Computed values

| Formula | Space group | Functional | Remark | Result |
|---|---|---|---|---|
| CoCaNa2O4 | I-4 | r2SCAN+U | - | average Na Bader charge 0.87 e; average Ca Bader charge 1.58 e; average Co Bader charge 1.54 e; average O Bader charge -1.22 e |
| HgPd6V | P4/mmm | r2SCAN | - | V 3d electron count per atom (filled states) 3.7; E_F-referenced center of mass of the occupied V 3d partial DOS -2.19 eV; Pd 4d electron count per atom (filled states) 9.3; E_F-referenced center of mass of the occupied Pd 4d partial DOS -2.70 eV; Hg 5d electron count per atom (filled states) 9.9; E_F-referenced center of mass of the occupied Hg 5d partial DOS -7.41 eV |
| Ga4IrNiY2 | Amm2 | r2SCAN | - | N(E_F) with SOC 0.47 per eV per atom |
| KH2SI | Pmma | r2SCAN+rVV10 | - | electron effective mass m_e* along the c direction 0.39 m₀; electron effective mass along a 0.43 m₀; electron effective mass along b 0.52 m₀ |
| CsHoMnCl6 | P312 | r2SCAN+U+rVV10 | - | average Cs Bader charge 0.90 e; average Ho Bader charge 2.13 e; average Mn Bader charge 1.46 e; average Cl Bader charge -0.75 e |
| HgCd2F6 | P42/mnm | r2SCAN | - | E_hull 51 meV per atom; cohesive energy (E_coh) 3.03 eV/atom; D_calc 6.33 g cm⁻³; ΔH_f (incl. SOC) -2.141 eV/atom |
| C3H9B3Cl9N3Si3 | R3c | r2SCAN+rVV10 | - | m_e* in the ab plane 0.75 m₀; electron effective mass m_e* along the c direction 0.86 m₀ |
| UCs2O2F4 | C2/m | r2SCAN | - | Cs 5p electron count per atom (filled states) 5.9; barycentre of the filled part of the Cs 5p band referenced to the valence band edge E_v -5.58 eV; U 6d electron count per atom (filled states) 1.6; barycentre of the filled part of the U 6d band referenced to the valence band edge E_v -3.02 eV; U 5f electron count per atom (filled states) 2.6; barycentre of the filled part of the U 5f band referenced to the valence band edge E_v -1.52 eV |
| MgZn4(Se2O4)(Se2O5)2(SeO3)2 | P1 | r2SCAN | - | effective mass of holes in the a direction 2.7 m₀ |
| BiZn2SbO6 | R3 | HSE06 | - | calculated lowest direct bandgap 3.94 eV; calculated fundamental gap including spin–orbit effects 3.34 eV; calculated minimum vertical band gap in the presence of SOC 3.71 eV |
| TcAc2O6 | P21/c | HSE06 | - | calculated lowest direct bandgap 1.39 eV |
| Al2ZnZr3 | P4/mmm | r2SCAN | - | Zr 4d electron count per atom (filled states) 3.3; E_F-referenced center of mass of the occupied Zr 4d partial DOS -1.76 eV; Zn 3d electron count per atom (filled states) 9.9; E_F-referenced center of mass of the occupied Zn 3d partial DOS -7.28 eV; Al 3p electron count per atom (filled states) 2.2; E_F-referenced center of mass of the occupied Al 3p partial DOS -2.73 eV |
| Y2Pt4AuGa3 | P-4m2 | r2SCAN | - | ε_2^inter(3 eV) 9.0; ε_2^inter(5 eV) 7.5 |
| Ag5Pt5Ba2 | Pmmm | r2SCAN | - | ε_2^inter(3 eV) 11; ε_2^inter(5 eV) 4.6 |
| V3Ba2F12 | P-1 | r2SCAN+U | - | Ba 5p electron count per atom (filled states) 6.0; barycentre of the filled part of the Ba 5p band referenced to the valence band edge E_v -12.99 eV; V 3d electron count per atom (filled states) 3.1; barycentre of the filled part of the V 3d band referenced to the valence band edge E_v -2.81 eV; F 2p electron count per atom (filled states) 5.6; barycentre of the filled part of the F 2p band referenced to the valence band edge E_v -6.15 eV |
| Sc2Th | R-3m | r2SCAN | - | bandwidth of hyperbolic dispersion 0.00 eV; average interband ε₂ between 800 and 2500 nm 47 |
| AgVO3·H2O | Pnma | HSE06 | - | calculated lowest direct bandgap 3.42 eV; calculated fundamental gap including spin–orbit effects 3.30 eV |
| CsZnPuSe3 | Cmcm | HSE06 | - | calculated E_gap 2.08 eV |
| NpEr2Cs2S6 | C2/m | r2SCAN+rVV10 | - | average Cs Bader charge 0.82 e; average Er Bader charge 1.97 e; average Np Bader charge 2.05 e; average S Bader charge -1.27 e |
| ZrScGe2 | Amm2 | r2SCAN | metallic, and in good metals electrons carry most of the heat | B/G ratio 1.67; v_l 5.74 km/s; S-wave velocity V_S 3.31 km/s; average elastic wave velocity v_m 3.67 km/s; Debye temperature 411 K; amorphous limit of the lattice thermal conductivity 0.97 W/m·K |
| Cr2TiS4 | Cm | r2SCAN | - | distance between the nearest chromium and sulfur atoms 2.38 Å; distance between the nearest titanium and sulfur atoms 2.39 Å |
| Zn2Pt3Mg2 | C2/m | r2SCAN | - | ħω_p 5.88 eV; r.m.s. Fermi speed 8.51 ×10⁵ m/s; figure of merit ρ_0λ 12.7 ×10⁻¹⁶ Ω m²; plasma frequency along the direction where it is lowest 5.80 eV; highest plasma frequency ω_p in any direction 6.03 eV; resistivity × MFP along the best axis 12.0 ×10⁻¹⁶ Ω m² |
| Y3LaP4 | Cmmm | r2SCAN | - | La-5d N(E_F) per eV per La atom 0.065; La-4f N(E_F) per eV per La atom 0.018; Y-4d N(E_F) per eV per Y atom 0.056; P-3p N(E_F) per eV per P atom 0.062 |
| ZrMnCu2S4 | I-42m | r2SCAN | - | average electron effective mass 1.90 m₀ |